Calculated properties

formula; space group; system; method; median mean free path of heat-carrying phonons [nm]; median group velocity of heat-carrying phonons [km/s]; median relaxation time of heat-carrying phonons [ps]
MgPbO3; R3c; temp. 600 K; r2SCAN; 33; 2.8; 10
RuMgO4; P2/c; temp. 600 K; r2SCAN; 9.5; 3.3; 2.6